| compound | symmetry | case | functional | remark | result | experiment |
|---|---|---|---|---|---|---|
| TiNi2Ga | P4/mmm | -0.8% biaxial strain in the (001) plane | MS1 | - | electronic DOS in a window of about ±0.2 eV centered on the Fermi energy 0.699 states/eV per atom; Fermi-surface average of v_F 3.448 10⁵ m/s; strain energy 0.807 meV per atom; direction-averaged in-plane stress σ_ip (positive for tension) -1.234 GPa | - |
| NbW₅Mo | Fmm2 | -2% biaxial strain in the (010) plane | PBEsol | - | electronic DOS in a window of about ±0.2 eV centered on the Fermi energy 0.430 states/eV per atom; strain energy 22.09 meV per atom; direction-averaged in-plane stress σ_ip (positive for tension) -11.50 GPa | - |
| V2CAs2 | R-3m | -1.5% biaxial strain in the (0001) plane | r²SCAN+D3(BJ) | doubtful: the average over energy may be far from the value at the Fermi level itself, and can even change the other way | electronic DOS in a window of about ±0.2 eV centered on the Fermi energy 0.726 states/eV per atom | - |
| SrCaPt4Sb4 | P4mm | +3% biaxial strain in the (001) plane | WC | doubtful | electronic DOS in a window of about ±0.2 eV centered on the Fermi energy 0.514 states/eV per atom | - |
| Cu₂Ir | Cmcm | - | r²SCAN | - | electronic DOS in a window of about ±0.2 eV centered on the Fermi energy 0.802 states/eV per atom | - |
| LiAg₄Zn₄ | I4/mmm | - | LDA | - | electronic DOS in a window of about ±0.2 eV centered on the Fermi energy 0.260 states/eV per atom | - |
| MnPd₂Sn | Fm3̄m | - | MS2 | - | electronic DOS in a window of about ±0.2 eV centered on the Fermi energy 0.398 states/eV per atom; Fermi-surface average of v_F 7.847 10⁵ m/s; spin polarization near the Fermi level -8.74 %; maximum spin magnetic moment on a single atom 3.975 Bohr magnetons | ordered moment 4.2 μB (for Mn) |
| Pb₂CaNSb | P4/mmm | - | r²SCAN | - | electronic DOS in a window of about ±0.2 eV centered on the Fermi energy 0.344 states/eV per atom | - |
| In₃Sn | P6₃/mmc | - | PBEsol | doubtful | electronic DOS in a window of about ±0.2 eV centered on the Fermi energy 0.467 states/eV per atom | - |
| Y2C electride | R-3m | +1.12% shear strain between [11-20] and [0001] | LDA | - | electronic DOS in a window of about ±0.2 eV centered on the Fermi energy 0.963 states/eV per atom; Fermi-surface average of v_F 2.186 10⁵ m/s | - |
| Cu₈Ge | I4/mmm | - | LDA | - | electronic DOS in a window of about ±0.2 eV centered on the Fermi energy 0.279 states/eV per atom | - |
| TiSiGe | Fdd2 | +1% uniaxial strain along [100] | r²SCAN | - | electronic DOS in a window of about ±0.2 eV centered on the Fermi energy 0.339 states/eV per atom; uniaxial normal stress (compression negative) 2.379 GPa | - |
| Co4Cu | R-3m | - | HSE06 | - | electronic DOS in a window of about ±0.2 eV centered on the Fermi energy 0.414 states/eV per atom; spin polarization near the Fermi level -51.96 %; maximum spin magnetic moment on a single atom 2.052 Bohr magnetons | - |
| Ta₄VWMn₂ | P4/mmm | - | PBEsol | - | electronic DOS in a window of about ±0.2 eV centered on the Fermi energy 0.630 states/eV per atom | - |
| Ta₂Al₃ | Cmcm | at 10 GPa | r²SCAN | - | electronic DOS in a window of about ±0.2 eV centered on the Fermi energy 0.534 states/eV per atom | - |
| Pt3FeNi4 | Pmm2 | - | MGGAC | - | electronic DOS in a window of about ±0.2 eV centered on the Fermi energy 0.652 states/eV per atom; spin polarization near the Fermi level -55.18 %; maximum spin magnetic moment on a single atom 3.261 Bohr magnetons | - |